DFT results

Experimentally, BN (F-43m) has a density of 3.45 g/cm³ (zincblende, experimental, not X-ray) and a = 3.615 Å (zinc blende, high-pressure form). PBE predicts that zincblende boron nitride has a crystal density of 3.463 g cm⁻³, a mean nearest-neighbour (NN) spacing of 1.569 Å, a lattice constant a of 3.624 Å and an average of the 4 shortest interatomic distances from the N site of 1.569 Å. r²SCAN gives hexagonal Na$_{6}$FeO$_{4}$ in P6$_{3}$mc, No. 186 a net spin moment of 0.00 Bohr magnetons per atom. PET-OMat-S (machine-learned potential) predicts that cubic PtInAl in F$\bar{4}$3m, No. 216 (ε$_{biax}$ = +3.6% in the (001) plane) (remark: without LO-TO splitting) has a maximum zone-center phonon frequency (no LO-TO splitting) of 226 cm-1. PBE+U gives Li6NiB4O10 in P-1 a mean atomic volume of 9.5 Å^3/atom. PBEsol gives orthorhombic Ag$_{5}$PS$_{4}$I$_{2}$ in Amm2, No. 38 (ε$_{biax}$ = -1% in the (001) plane) a mean atomic volume of 22.9 Å^3/atom. PET-OMat-S (machine-learned potential) gives rhombohedral ordered Sn$_{0.2}$Ge$_{0.4}$Si$_{0.4}$ in R3m, No. 160 a Voigt–Reuss–Hill shear modulus of 40.24 GPa, a Young's modulus (Voigt–Reuss–Hill average) of 98.58 GPa, an elastic stiffness constant C$_{11}$ of 117.5 GPa, an elastic stiffness constant C$_{12}$ of 32.36 GPa, an elastic stiffness constant C$_{13}$ of 27.47 GPa and an elastic stiffness constant C$_{33}$ of 127.8 GPa. LDA predicts that hexagonal AgFeP in P$\bar{6}$2m, No. 189 has a net spin moment of 0.87 Bohr magnetons per atom. Experimentally, LiF (Fm-3m) has a band gap of 13.7 eV (single crystal, optical absorption). B3LYP gives wurtzite lithium fluoride in P6$_{3}$mc, No. 186 a calculated smallest direct gap of 10.36 eV. r2SCAN+SOC gives orthorhombic MgSnSiO$_{5}$ in Amm2, No. 38 (ε_[001] = +0.8%, uniaxial) an effective mass of electrons of 0.38 mₑ. PBEsol predicts that orthorhombic CsGeClI$_{2}$ in Pmm2, No. 25 has a lattice constant a of 5.828 Å, a b of 8.004 Å, a lattice parameter c of 8.056 Å, a crystal density of 4.372 g cm⁻³ and a mean nearest-neighbour (NN) spacing of 2.899 Å. PBEsol gives tetragonal titanyl fluoride in P4/mmm, No. 123 (under 1.5 GPa) a harmonic average of the effective mass of holes over crystal directions of 0.522 mₑ. PBE+D3(BJ) gives Ga2SeS in P-6m2 (P-6m2 order with 0% unlike pairs) a calculated band gap of 1.10 eV.